1. GaP (space group F-43m), Li_i at the Ga core of the perfect 60° dislocation, Burgers vector 1/2⟨110⟩, line along ⟨110⟩, glide plane (111), core structure: glide set, with a 5/7 ring and a single period, one defect per 15.4 Å of line: DFT-r2SCAN (remark: this method missed its lab check in Si; the core shifts or is rebuilt, so it depends on the defects' spacing; includes the potential of a charged line, which depends on the cell) binding energy to the dislocation (positive = attractive) at a Fermi level 0.22 eV above the VBM 0.03 eV, binding energy to the dislocation (positive = attractive) at a Fermi level 1.11 eV above the VBM 0.72 eV
2. PtAl2 (space group Fm-3m), freestanding 2.92-nm-thick (110)-oriented thin film, 14-atomic-layer-thick film: DFT-r2SCAN relaxed interlayer distance between layers 1 and 2 from the top 1.989 Å, relaxed interlayer distance between layers 2 and 3 from the top 2.082 Å, relaxed interlayer distance between layers 3 and 4 from the top 2.086 Å